Compound	System	Theory	Remark	Result
the aqueous cleavage of the Si-Ge bond of SiH2(GeH3)-GeH3 (a cluster model of SiGe) by two HF	3 further explicit waters, etchant at 1 mol/L, its parts already together, direct path with no adduct	ωB97M-V/C-PCM//B3LYP-D4	this method missed its lab check	Gibbs free energy of association of the separated reactants into the reactant complex at 25 °C 43.9 kJ/mol; Gibbs energy at 25 °C of the activated complex (formation of Si–F, rupture of Si–Ge, 5 hydrogen transfers) taking the separated reactants as zero 121.9 kJ/mol; ΔG of the product complex vs. separated reactants (25 °C) -25.7 kJ/mol
gaseous PCl2(OiPr)	name: dichloro(isopropoxy)phosphine	ωB97M-V without VV10//ωB97X-D3(BJ)	not checked against measurements	mean static electronic polarizability ⟨α⟩ 14.2 Å3